Computed values

Q: What does hybrid DFT (HSE06) give for BiPrCs2S4 (space group P2/m, monoclinic) (remark: 4f levels left out)?
A: The computed least direct gap is 2.93 eV.

Task: estimate the hybrid DFT (HSE06) result for AlInF4 (space group C2/m, monoclinic).
Answer: computed least direct gap 2.82 eV and computed band gap with spin-orbit coupling 2.78 eV

Q: What does DFT (r2SCAN) give for Hg2GeS4 (space group I-4, tetragonal)?
A: The computed least direct gap is 1.42 eV and the computed band gap with spin-orbit coupling is 1.40 eV.

Task: estimate the hybrid DFT (HSE06) result for C18H22N2O4 (space group P-1, triclinic).
Answer: computed least direct gap 5.37 eV and computed band gap with spin-orbit coupling 5.27 eV

Q: What does hybrid DFT (HSE06) give for AgRb2F6 (space group C2/m, monoclinic)?
A: The computed least direct gap is 2.17 eV.

Task: estimate the hybrid DFT (HSE06) result for barium metavanadate (space group C2/m, monoclinic).
Answer: computed least direct gap 4.07 eV and computed band gap with spin-orbit coupling 3.92 eV

Task: estimate the r2SCAN+U result for FeSrSi4O10 (space group P4/ncc, tetragonal).
Answer: computed least direct gap 3.89 eV

Q: What does hybrid DFT (HSE06) give for NpLiF5 (space group C2/c, monoclinic)?
A: The computed least direct gap is 4.15 eV.

Q: What does hybrid DFT (HSE06) give for SrNb4Se8 (space group C2/m)?
A: The computed least direct gap is 0.17 eV.

Task: estimate the hybrid DFT (HSE06) result for Li3CaCuN2 (space group Imma).
Answer: computed least direct gap 1.33 eV and computed band gap with spin-orbit coupling 1.12 eV

Task: estimate the hybrid DFT (HSE06) result for Na3Cs2H5 (space group C2/m, monoclinic).
Answer: computed least direct gap 4.16 eV and computed band gap with spin-orbit coupling 4.16 eV

Q: What does GW (G0W0 from r2SCAN) give for calcite-type chromium borate?
A: The computed least direct gap is 4.01 eV, the computed band gap with spin-orbit coupling is 3.92 eV, the distance between the two spins' valence tops is 1.78 eV, the distance between the two spins' conduction bottoms is 0.60 eV, the quasiparticle weight at valence top is 0.73 and the quasiparticle weight at conduction bottom is 0.71.